DFT results

r2SCAN predicts that Y3RhAu2In3 (P-62m) has a principal component of the electric field gradient at the gold site of 27.4 ×10²¹ V/m² and a η_Q(Au) of 0.00.

r2SCAN predicts that ZrPtAu (Cmcm) has a principal component of the electric field gradient at the gold site of -13.4 ×10²¹ V/m², a η_Q(Au) of 0.11, a magnitude of e²qQ/h at the Au site of 178 MHz and a highest pure quadrupole resonance frequency of gold of 89.0 MHz.

r2SCAN predicts that V2RuPt (C2/m) has a principal component of the electric field gradient at the platinum site of 7.83 ×10²¹ V/m² and a η_Q(Pt) of 0.03.

r2SCAN predicts that Y2Rh3Ir2B4 (Fmmm) has a principal component of the electric field gradient at the iridium site of -11.6 ×10²¹ V/m², a η_Q(Ir) of 0.87, a magnitude of e²qQ/h at the Ir site of 229 MHz and a highest pure quadrupole resonance frequency of iridium of 128 MHz.

r2SCAN gives Fe2Pt2Cu (C2/m) a principal component of the electric field gradient at the platinum site of -5.86 ×10²¹ V/m² and a η_Q(Pt) of 0.41.

r2SCAN gives Co2Ni7Pt2 (C2/m) a principal component of the electric field gradient at the platinum site of 2.78 ×10²¹ V/m² and a η_Q(Pt) of 0.54.

r2SCAN gives Dy2AuAl6Si4 (R-3m) a principal component of the electric field gradient at the gold site of 8.02 ×10²¹ V/m², a η_Q(Au) of 0.00, a magnitude of e²qQ/h at the Au site of 106 MHz and a highest pure quadrupole resonance frequency of gold of 53.0 MHz.

r2SCAN predicts that TaV5Pt2 (P-4m2) has a principal component of the electric field gradient at the platinum site of -2.81 ×10²¹ V/m² and a η_Q(Pt) of 0.37.

r2SCAN predicts that Sr14Al8As3 (R-3) has a principal component of the electric field gradient at the arsenic site of 2.69 ×10²¹ V/m², a η_Q(As) of 0.99, a magnitude of e²qQ/h at the As site of 20.2 MHz and a highest pure quadrupole resonance frequency of arsenic of 11.7 MHz.

r2SCAN gives Ni2IrPt2 (R-3m) a principal component of the electric field gradient at the iridium site of 4.36 ×10²¹ V/m² and a η_Q(Ir) of 0.00.

r2SCAN predicts that PtAuSn6 (C2/m) has a principal component of the electric field gradient at the platinum site of 6.35 ×10²¹ V/m², a η_Q(Pt) of 0.14, a principal component of the electric field gradient at the gold site of 6.62 ×10²¹ V/m², a η_Q(Au) of 0.26, a magnitude of e²qQ/h at the Au site of 87.6 MHz and a highest pure quadrupole resonance frequency of gold of 44.3 MHz.

r2SCAN gives GdPtSi (I41md) a principal component of the electric field gradient at the platinum site of 36.4 ×10²¹ V/m² and a η_Q(Pt) of 0.11.